{"formula": "MgRuSn4", "sg": "I4/mcm", "xc": "rev-vdW-DF2", "formation energy [eV per atom]": -0.21}
{"formula": "cubic rubidium zirconium iodide (Rb₂ZrI₆)", "sg": "No. 225", "xc": "PBE", "formation energy [eV per atom]": -1.22}
{"formula": "cubic rubidium lithium fluoride (RbLiF₂)", "sg": "No. 227", "xc": "PBE", "formation energy [eV per atom]": -2.66}
{"formula": "monoclinic thallium iron selenide (Tl₂FeSe₂)", "sg": "No. 12", "xc": "r2SCAN+rVV10", "formation energy [eV per atom]": -0.39}